SiO₂ (amorphous, 4.1 surface OH per nm²), C atom (in C6H16NSi; bonded to 2 H, N and C; one of 2 alike) of the adsorbed product of the step O-H* + SiMe3(NEt2) → O-SiMe2(NEt2)* + CH4, adsorption density 0.69 nm⁻² by r2SCAN on r2SCAN+rVV10 geometries (remark: one small patch, and a learned potential made the glass; the surface is metastable, as it has a lower form; the product may have lower forms) -> ground-state Bader charge of C 0.39 e, final-state partial charge on C from Bader analysis, including the charge of the core hole -0.73 e, number of electrons gained by the adsorbate on core-hole formation from Bader analysis, which overestimates the charge transfer 0.07, initial-state ΔBE(C 1s) range across like atoms (max − min) 0.13 eV
hydroxyl-covered monoclinic HfO₂(-111) with OH densities of 2.3 nm⁻² (terminal) and 2.3 nm⁻² (bridging), C atom (bonded to H and 3 F) of intact adsorbed CHF3, adsorption density 0.76 nm⁻² by r2SCAN on r2SCAN+rVV10 geometries -> ground-state Bader charge of C 1.77 e
bare RuAl(110), C atom (bonded to 3 H and Si; one of 3 alike) of intact adsorbed SiMe3(OH), coverage 1.00 per nm² by r2SCAN on r2SCAN+rVV10 geometries (remark: the hole is probably overscreened in this small cell; a charge-transfer final state, so the main line may lie higher) -> final-state partial charge on C from Bader analysis, including the charge of the core hole -1.45 e, number of electrons gained by the adsorbate on core-hole formation from Bader analysis, which overestimates the charge transfer 0.53
bare TiSi₂ (001) substrate (C54 phase), C atom (bonded to 3 H and S) of intact adsorbed MeSH, adsorption density 0.64 nm⁻² by r2SCAN on r2SCAN+rVV10 geometries (remark: the thin slab distorts; the surface is metastable, as it has a lower form) -> ground-state Bader charge of C -0.17 e, final-state partial charge on C from Bader analysis, including the charge of the core hole -1.12 e, number of electrons gained by the adsorbate on core-hole formation from Bader analysis, which overestimates the charge transfer 0.65
pristine p(2×2)-reconstructed Si(100) with buckled dimers, C atom (bonded to H, 2 C and Zr; one of 5 alike) of intact adsorbed ZrCp(NMe2)3, adsorption density 0.85 nm⁻² by r2SCAN on r2SCAN+rVV10 geometries (remark: partly dissociated, with a bond stretched by over 18%) -> ground-state Bader charge of C -0.14 e, initial-state ΔBE(C 1s) range across like atoms (max − min) 0.13 eV
Ru(0001), with a full layer of H in fcc hollows, C atom (in C2H7N, which has no bond to the surface; bonded to 3 H and N; one of 2 alike) of reacted Sn(NMe2)4 (split into C6H18N3Sn (on Ru) and C2H7N (with H from the slab, with no bond to the surface)), coverage 0.99 per nm² by r2SCAN on r2SCAN+rVV10 geometries (remark: other products may be lower; a charge-transfer final state, so the main line may lie higher) -> final-state partial charge on C from Bader analysis, including the charge of the core hole -0.80 e, number of electrons gained by the adsorbate on core-hole formation from Bader analysis, which overestimates the charge transfer 0.50
beta-Si₃N₄ (0001) (clean surface), C atom (bonded to 3 H and Al, and to Si of the surface; one of 2 alike) of intact adsorbed AlMe3, adsorption density 0.67 nm⁻² by r2SCAN on r2SCAN+rVV10 geometries (remark: the surface is metastable, as it has a lower form; at best metastable, as a reacted form is lower) -> ground-state Bader charge of C -1.11 e, final-state partial charge on C from Bader analysis, including the charge of the core hole -1.60 e, number of electrons gained by the adsorbate on core-hole formation from Bader analysis, which overestimates the charge transfer 0.27, initial-state ΔBE(C 1s) range across like atoms (max − min) 0.06 eV
bare (010) surface of NiSi (space group Pnma, b < a and b < c), C atom (bonded to 3 H and Al, and to Ni of the surface; C-Al 2.08 Å, C-surface Ni 2.20 Å) of intact adsorbed AlMe3, adsorption density 0.89 nm⁻² by r2SCAN on r2SCAN+rVV10 geometries (remark: the thin slab distorts; the surface is metastable, as it has a lower form; at best metastable, as a reacted form is lower) -> ground-state Bader charge of C -0.71 e, final-state partial charge on C from Bader analysis, including the charge of the core hole -1.33 e, number of electrons gained by the adsorbate on core-hole formation from Bader analysis, which overestimates the charge transfer 0.48
O-covered Mo(110) (0.50 ML, threefold sites, 2×1), C atom (bonded to 2 H, C and I) of intact adsorbed EtI, adsorption density 0.89 nm⁻² by r2SCAN on r2SCAN+rVV10 geometries -> ground-state Bader charge of C -0.20 e, final-state partial charge on C from Bader analysis, including the charge of the core hole -1.10 e, number of electrons gained by the adsorbate on core-hole formation from Bader analysis, which overestimates the charge transfer 0.86
clean α-Al₂O₃(0001), C atom (bonded to 3 H and N; C-N 1.47 Å; one of 5 alike) of intact adsorbed ZrCp(NMe2)3, adsorption density 0.73 nm⁻² by r2SCAN on r2SCAN+rVV10 geometries (remark: partly dissociated, with a bond stretched by over 18%; at best metastable, as a reacted form is lower) -> ground-state Bader charge of C 0.30 e, final-state partial charge on C from Bader analysis, including the charge of the core hole -0.80 e, number of electrons gained by the adsorbate on core-hole formation from Bader analysis, which overestimates the charge transfer 0.12, initial-state ΔBE(C 1s) range across like atoms (max − min) 0.32 eV
Ir(111)-(2×2) with 0.25 ML of O in fcc sites, C atom (bonded to H and 2 C, and to O of the surface) of intact adsorbed aniline, adsorption density 0.98 nm⁻² by r2SCAN on r2SCAN+rVV10 geometries (remark: a bond of the surface opens) -> ground-state Bader charge of C 0.66 e, final-state partial charge on C from Bader analysis, including the charge of the core hole -0.52 e, number of electrons gained by the adsorbate on core-hole formation from Bader analysis, which overestimates the charge transfer 1.15
gaseous tetrakis(ethylmethylamido)hafnium (Hf(NEtMe)4), C atom (bonded to 3 H and N; one of 4 alike), free molecule by r2SCAN on r2SCAN+rVV10 geometries -> ground-state Bader charge of C 0.40 e, final-state partial charge on C from Bader analysis, including the charge of the core hole -0.75 e, initial-state ΔBE(C 1s) range across like atoms (max − min) 0.18 eV
gaseous tetraisopropoxohafnium (Hf(OiPr)4), C atom (bonded to 3 H and C; one of 8 alike), free molecule by r2SCAN on r2SCAN+rVV10 geometries -> ground-state Bader charge of C 0.03 e, final-state partial charge on C from Bader analysis, including the charge of the core hole -1.09 e
bare (111)-oriented copper surface, C atom (in C6H6N; bonded to H and 2 C; one of 4 alike) of the adsorbed product of the step aniline → NHPh* + H* (aniline dissociates at a bond to H), adsorption density 1.14 nm⁻² by r2SCAN on r2SCAN+rVV10 geometries (remark: the product may have lower forms) -> ground-state Bader charge of C -0.10 e, final-state partial charge on C from Bader analysis, including the charge of the core hole -1.28 e, number of electrons gained by the adsorbate on core-hole formation from Bader analysis, which overestimates the charge transfer 0.62, initial-state ΔBE(C 1s) range across like atoms (max − min) 0.30 eV
clean amorphous InGaZnO₄, C atom (in C2H8NSi; bonded to 3 H and N; C-N 1.50 Å) of reacted SiH3(NMe2) (split into C2H8NSi (on O and Zn) and H (on Ga)), adsorption density 0.86 nm⁻² by r2SCAN on r2SCAN+rVV10 geometries (remark: one small patch, and a learned potential made the glass; other products may be lower) -> ground-state Bader charge of C 0.26 e, final-state partial charge on C from Bader analysis, including the charge of the core hole -0.82 e, number of electrons gained by the adsorbate on core-hole formation from Bader analysis, which overestimates the charge transfer 0.14
distorted cubic TaN(100) without adsorbates, C atom (bonded to H and 2 C, and to Ta of the surface; C-C 1.49 Å, C-surface Ta 2.32 Å) of intact adsorbed pyridine, adsorption density 0.65 nm⁻² by r2SCAN on r2SCAN+rVV10 geometries (remark: the thin slab distorts; the surface is metastable, as it has a lower form) -> ground-state Bader charge of C -0.22 e, final-state partial charge on C from Bader analysis, including the charge of the core hole -1.13 e, number of electrons gained by the adsorbate on core-hole formation from Bader analysis, which overestimates the charge transfer 0.63